At the G0W0@r2SCAN level, KPb5ScO12 (potassium lead scandium oxide) in C2/m shows a calculated band gap by G0W0 of 2.11 eV.

According to HSE, Zn2AlO3F in P41 has a calculated band gap of 4.13 eV.

According to r2SCAN+U, TlNi2GeVO7 in R-3 has a largest atomic moment of 1.71 μB, a magnetisation of 0.00 T and a lead of parallel spins over the best other order of -4 meV per magnetic atom.

According to r²SCAN, RbHf5N6 in P-3m1 has a surface energy of the lowest termination of the easiest face of 0.31 J/m² and a work function of the lowest termination of the easiest face of 2.52 eV.